GGA-PBEsol run on Ca₅Ga (#123) finished: lowest zone-centre optic mode frequency (negative when imaginary) = 56.68 cm^-1, phonon contribution to the basal-plane electrical resistivity at 300 K = 20.94 μΩ·cm, ρ_ph(300 K) along c = 22.60 μΩ·cm, electron-phonon coupling strength λ = 0.166, 300 K electron mean free path = 13.18 nm
r²SCAN run on PbZnSe₂ (#31) finished: lowest zone-centre optic mode frequency (negative when imaginary) = 26.42 cm^-1
GGA-PBEsol run on Fr6Se2IBr (P-6m2), +2% biaxial strain in the (0001) plane finished: lowest zone-centre optic mode frequency (negative when imaginary) = -34.95 cm^-1, mean electronic dielectric constant ε_∞ = 3.552, long-wavelength refractive index n_∞ averaged over polarisation directions = 1.885
rVV10 run on H₂InBr₅ (#1) finished: lowest zone-centre optic mode frequency (negative when imaginary) = 36.83 cm^-1
r²SCAN run on Cu₂ZnPbSe₄ (#82) finished: lowest zone-centre optic mode frequency (negative when imaginary) = 58.21 cm^-1, isotropic average of the lattice thermal conductivity tensor at 300 K = 4.944 W/(m·K), lattice thermal conductivity perpendicular to the c axis at 300 K = 4.997 W/(m·K), c-axis κ_lat at 300 K = 4.836 W/(m·K), orientation-averaged phonon thermal conductivity at 300 K for isotopically pure material = 4.983 W/(m·K)
PET-OMat-S (machine-learned potential) run on La₂Cu₂GeGa (#187) finished: lowest zone-centre optic mode frequency (negative when imaginary) = 62.03 cm^-1
r²SCAN+D3(BJ) run on HfW₃Se₇Te (#156) finished: lowest zone-centre optic mode frequency (negative when imaginary) = 13.74 cm^-1
LDA run on TaNbN (#129) finished: lowest zone-centre optic mode frequency (negative when imaginary) = 102.0 cm^-1
PET-OMat-S (machine-learned potential) run on Hg2SeTe (R3m), +4.5% biaxial strain in the (11-20) plane finished: lowest zone-centre optic mode frequency (negative when imaginary) = 18.03 cm^-1
HSE run on Y₂Rh₂Cu (#71) finished: lowest zone-centre optic mode frequency (negative when imaginary) = 102.8 cm^-1
MACE-MPA-0+D3(BJ) (machine-learned potential) run on SrHgAsH (P3m1) finished: lowest zone-centre optic mode frequency (negative when imaginary) = 97.80 cm^-1
r²SCAN run on LaGe5 (Immm) finished: lowest zone-centre optic mode frequency (negative when imaginary) = 74.74 cm^-1
GGA-PBEsol run on TiTa₂Nb₂ (#12) finished: lowest zone-centre optic mode frequency (negative when imaginary) = 80.81 cm^-1
HSE run on CdYAl (#194) finished: lowest zone-centre optic mode frequency (negative when imaginary) = -160.7 cm^-1
MACE-MPA-0 (machine-learned potential) run on VAu₄ (#139), +3% biaxial strain in the (001) plane, other dimensions held finished: lowest zone-centre optic mode frequency (negative when imaginary) = 33.61 cm^-1
GGA-PBEsol run on CdSiO3 (Ibam), on the lattice of ZnSiO3 finished: lowest zone-centre optic mode frequency (negative when imaginary) = -47.62 cm^-1, mean electronic dielectric constant ε_∞ = 3.182, long-wavelength refractive index n_∞ averaged over polarisation directions = 1.784; vs experiment: unstrained CdSiO3 (orthorhombic): refractive index 1.739 (at 589 nm)